Compound  Space group  experiment  Functional  Remark  Bulk elastic modulus [GPa]
BaMg2P2O8  R-3  -  HISS+SOC  -  76
PdTeO3  C2/m  -  rVV10  -  48
ordered PuSb0.75P0.25  Pm-3m  -  GGA-PBEsol  -  68
CaAs2  Pnma  -  PET-OMAD-S (machine-learned potential)  -  51
Li3AgCd2Ge2Se6Te2  P1  -  PET-OMat-S (machine-learned potential)  -  32
Ru3CuAl6  Amm2  -  MACE-MPA-0 (machine-learned potential)  -  165
Cs2Rb2Cd4SbAs3  I4mm  -  r²SCAN  -  21
InGaSSe  Pmn2_1  -  GGA-PBEsol  -  32
Ag3Zn6GaB2O12  I222  -  MACE-MPA-0 (machine-learned potential)  -  133
Na2LiCoH6  P-3m1  -  GGA-PBEsol  -  22
Zr2PtPd  Pmn21  -  r²SCAN  -  162
MgCd3STe3  P3m1  -  PET-MAD-S 1.6 (machine-learned potential)  -  41
Fe5Pt4Pd  P4/mmm  -  GGA-PBEsol  -  226
HfZrSiGeO8  I-4m2  -  SOGGA  -  220
rock-salt CaO  Fm-3m  bulk modulus = 114 GPa (298 K, crystalline)  AFQMC  -  110
TaNb2Si5Ge  P1  -  PET-OMAD-S (machine-learned potential)  -  165
Ti2Pt2Pd  P4/mbm  -  EAM (force field)  -  136
TaPt4  I4/m  -  GGA-PBEsol  -  287
Rb4IrO4  C2/m  -  MACE-MPA-0+D3(BJ) (machine-learned potential)  -  32
TiPd2In  P6_3/mmc  -  GGA-PBEsol  -  152
Sr2RuH6  Fm-3m  -  SevenNet-0 (machine-learned potential)  -  53
PdSnSe3  P2_1/m  -  rVV10  -  41
La6ZnIn  I4/mmm  -  SevenNet-l3i5 (machine-learned potential)  doubtful: it relaxed to a cell whose proportions differ from the given one's by over 8%  36
Na2Cd2AsP  P-4m2  -  r²SCAN  -  48
HfNbSn  I4/mmm  -  PET-OMat-S (machine-learned potential)  -  123
Ti4NiCu  P4/mmm  -  MACE-MPA-0 (machine-learned potential)  -  147
Fe3Co2Pt4  C2/m  -  MACE-MPA-0 (machine-learned potential)  -  210
TaSi2C3  I-4m2  -  PET-OMAD-S (machine-learned potential)  -  207
Al2BPAs2  P3m1  -  GGA-PBEsol  -  85
CuZnO2  P3m1  -  GGA-PBEsol  -  147
ordered CdS0.25Se0.75  Amm2  -  MACE-MPA-0 (machine-learned potential)  -  41
ordered Li2S0.5Se0.5  P4/mmm  -  PET-OMat-S+D3(BJ) (machine-learned potential)  -  43